Calculated properties

When Ta4MoSSe9 (R3m) (+2.4% biaxial strain in the (0001) plane, other dimensions held) is calculated with BEEF-vdW, the density of electronic states g(E) within roughly 0.4 eV on either side of the Fermi level is 0.560 states/eV per atom. We ran DFT (PBEsol) on rhombohedral Sn$_4$SO$_7$ (R3, No. 146) and found that its average volume per atom is 12.1 Å^3/atom. When tetragonal Sc$_2$VAsO$_8$ (I$\bar{4}$, No. 82) is calculated with DFT (PBEsol) (remark: doubtful), the hole effective mass (harmonic mean over directions) is 2.367 m_0. We ran DFT (PBEsol) on tetragonal SrAu$_5$Zn (I$\bar{4}$m2, No. 119) (at p = 2.5 GPa) (remark: doubtful) and found that its density of electronic states g(E) within roughly 0.2 eV on either side of the Fermi level is 0.404 states/eV per atom. We ran PET-MAD-S 1.6 (machine-learned potential) on Cs4RbKAs2 (P-6m2) and found that its E$_{form}$ is -0.43 eV/atom. When triclinic PbMoSe$_4$ (P$\bar{1}$, No. 2) is calculated with DFT (r2SCAN) (remark: without LO-TO splitting), the highest phonon wavenumber at q = 0 (without LO–TO splitting) is 327 cm^-1. We ran r2SCAN+D3(BJ)-ATM on monoclinic perfluoromethane (C2/c, No. 15) (at p = 8 GPa) and found that its average volume per atom is 9.2 Å^3/atom. We ran PET-OMat-S (machine-learned potential) on hexagonal MnGa$_2$Al$_6$ (P$\bar{6}$2m, No. 189) and found that its minimum optical phonon frequency ω$_{min}$ at the Γ point (imaginary modes negative) is 70.37 cm^-1.